First-principles data

| Formula | Space group | Case | Functional | Remark | ⁶⁷Zn isotropic hyperfine interaction A_iso [MHz] | Zn-67 anisotropic HFCC A_dip (A∥ = A_iso + 2A_dip) [MHz] |
|---|---|---|---|---|---|---|
| wurtzite ZnO | P63mc | Ag on Zn's site next to interstitial H, charge +1, spin 1/2, about Cs symmetry, nucleus: Zn with 4 O at 1.94 to 2.01 Å, 3.03 Å from the atom with the most spin, mean of 2 alike | PBEsol on HSE06 geometries | sensitive to the k-mesh; the isotropic part lacks core polarization | -5.23 | 1.34 |